Computed values

Hg2MnBr6 [P-31m] was studied in HSE06, where its computed least direct gap equals 2.71 eV.
NiSbS3 [C2/m] was studied in HSE06, where its computed least direct gap equals 0.93 eV.
rhombohedral erbium oxide fluoride was studied in r²SCAN (remark: 4f levels left out), where its computed least direct gap equals 5.73 eV.
sodium barium iridium oxide (NaBa₅Ir₄O₁₈) [P1] was studied in HSE06, where its computed least direct gap equals 1.05 eV.
GaSeS [P21/c] was studied in rev-vdW-DF2, where its computed least direct gap equals 0.40 eV.
chalcopyrite ZnSiAs2 [I-42d] was studied in HSE06, where its computed least direct gap equals 1.79 eV, its density equals 4.66 g/cm³ and its energy above competing phases equals -92 meV/atom. In experiments on it, the smallest direct gap is 2.12 eV (300 K, reflectance spectra) and the density is 4.69 g/cm³ (298 K, pycnometry).
mercuric peroxide (HgO₂) [Pbca] was studied in HSE06, where its computed least direct gap equals 2.31 eV and its computed band gap with spin-orbit coupling equals 1.87 eV.
Within HSE06, InCu₂BSe₄ [I4̄] is found to have a computed least direct gap of 1.71 eV.
Within HSE06+D3, InSb3S6 [Cmc21] (no spin) is found to have a computed least direct gap of 2.02 eV and a density of 4.58 g/cm³.
bismuth indium telluride (Bi₃InTe₆) [R3m] was studied in HSE06, where its computed least direct gap equals 0.96 eV.
Within HSE06, Nd3SbO7 [Cmcm] (remark: 4f levels left out) is found to have a computed least direct gap of 4.90 eV.
Cd₂PCl₂ [P2₁/c] was studied in HSE06, where its computed least direct gap equals 2.44 eV.
SrLuCuS3 [Cmcm] was studied in HSE06, where its computed least direct gap equals 2.54 eV, its computed band gap with spin-orbit coupling equals 2.31 eV, its density equals 5.50 g/cm³ and its energy above competing phases equals -45 meV/atom.
Within HSE06, lead mercury oxide (PbHgO₂) [R3̄m] is found to have a computed least direct gap of 2.71 eV.
Al₄GeC₄ [P6₃mc] was studied in HSE06, where its computed least direct gap equals 2.43 eV, its computed band gap with spin-orbit coupling equals 1.62 eV, its density equals 3.65 g/cm³ and its energy above competing phases equals 120 meV/atom.
Within HSE06, CuAlTe2 [I-42d] is found to have a computed least direct gap of 2.26 eV. As measured, it has a band gap of 2.06 eV (approximate).
Ca₃Si₂P₄ [P2₁/c] was studied in HSE06, where its computed least direct gap equals 1.53 eV.
Bi3FeO6 [Cmc21] was studied in r²SCAN+U, where its computed least direct gap equals 2.55 eV.
Within HSE06, Al₂Zn₃SeS₅ [R3] is found to have a computed least direct gap of 3.48 eV.
actinium antimonide (AcSb) [Fm3̄m] was studied in HSE06, where its computed least direct gap equals 0.64 eV, its computed band gap with spin-orbit coupling equals 0.00 eV, its density equals 7.42 g/cm³ and its energy above competing phases equals -331 meV/atom.
In₂ZnGeN₄ [Pc] was studied in HSE06, where its computed least direct gap equals 1.63 eV and its computed band gap with spin-orbit coupling equals 1.63 eV.
BGGSe (BaGa₂GeSe₆) [P1] was studied in HSE06, where its computed least direct gap equals 2.86 eV and its computed band gap with spin-orbit coupling equals 2.69 eV. Experimentally, BaGa2GeSe6 (R3) has a band gap of 2.81 eV.
ErInTe2 [R-3m] was studied in HSE06 (remark: 4f levels left out), where its computed least direct gap equals 1.36 eV.
Within HSE06, platinum tin telluride (PtSnTe) [Pca2₁] is found to have a computed least direct gap of 0.37 eV and a computed band gap with spin-orbit coupling of 0.15 eV.
indium monophosphide (InP) was studied in r²SCAN+rVV10, where its computed least direct gap equals 1.06 eV. In the lab, it shows a band gap of 1.35 eV (sphalerite, at Γ).
RhSnTe [Pbca] was studied in HSE06, where its computed least direct gap equals 0.41 eV and its computed band gap with spin-orbit coupling equals 0.30 eV.
PbBiO₅P [P1̄] was studied in HSE06, where its computed least direct gap equals 4.81 eV.
half-Heusler SnCoNb was studied in HSE06, where its computed least direct gap equals 1.68 eV and its computed band gap with spin-orbit coupling equals 1.41 eV.
PbSnS3 [Pnma] was studied in r²SCAN+rVV10, where its computed least direct gap equals 1.59 eV. In experiments on it, the band gap is 1.05 eV (orthorhombic).
barium niobium oxide (Ba₄Nb₂O₉) [P321] was studied in HSE06, where its computed least direct gap equals 5.33 eV, its density equals 5.66 g/cm³ and its energy above competing phases equals -43 meV/atom.
Within HSE06, bismuthyl nitrate (BiO(NO₃)) [Pcca] is found to have a computed least direct gap of 4.16 eV.
tetragonal Ru₂Ge₃ was studied in r²SCANh, where its computed least direct gap equals 0.85 eV, its density equals 9.25 g/cm³ and its energy above competing phases equals 7 meV/atom. In experiments on it, the band gap is 0.34 eV (tetragonal (high-temperature), high-temperature phase, from resistivity, resistivity vs temperature). In experiments on Ru2Ge3 (orthorhombic, Pbcn), the density is 9.23 g/cm³.